Simulation summary

PBE0-D3(BJ) gives gaseous [Hf(NMe2)4]2 a shortest Hf-N bond length (center to ligand) of 2.050 Å, a longest hafnium-nitrogen distance from centre to ligand of 2.407 Å, a q_IAO of the central Hf of 1.37 e, an atoms-in-molecules (AIM) charge of the central Hf atom of 2.49 e and a r(M···M) between the two central atoms of 3.561 Å.
PBE0-D3(BJ) predicts that gaseous [Hf(NHMe)4]2 has a shortest Hf-N bond length (center to ligand) of 2.047 Å, a longest hafnium-nitrogen distance from centre to ligand of 2.535 Å, a q_IAO of the central Hf of 1.37 e, an atoms-in-molecules (AIM) charge of the central Hf atom of 2.52 e and a r(M···M) between the two central atoms of 3.189 Å.
PBE0-D3(BJ) gives gaseous Hf(NMe2)3(NiPr2) a shortest Hf-N bond length (center to ligand) of 2.035 Å, a longest hafnium-nitrogen distance from centre to ligand of 2.038 Å, a q_IAO of the central Hf of 1.34 e and an atoms-in-molecules (AIM) charge of the central Hf atom of 2.44 e.